Calculated properties

## chalcopyrite AgGaTe2, temperature: 300, doping: 20
DFT (r2SCAN) results
n-type PF_best/PF_worst at 300 K and the optimal doping for the best axis: 1.1
p-type Fermi surface complexity factor N_v*K* at 10²⁰ cm⁻³ and 300 K: 1.7
ratio of the maximum p-type power factor along the best axis to the worst-axis power factor at the same carrier concentration and 300 K: 1.3